Q: What does PBE0-D3(BJ)//ωB97X-D3(BJ) give for the gas-phase dissociative ionization e⁻ + Si(OtBu)2 → Si(OtBu) + OtBu⁺ (rearranged) + 2 e⁻ (remark: not checked against measurements)?
A: The thermochemical onset at 0 K is 10.48 eV.

Task: estimate the B2GP-PLYP-D3(BJ)//ωB97X-D3(BJ) result for the gas-phase dissociative ionization e⁻ + GaEt2Cl → GaEtCl⁺ + C2H5 + 2 e⁻ (remark: not checked against measurements).
Answer: thermochemical onset at 0 K 9.73 eV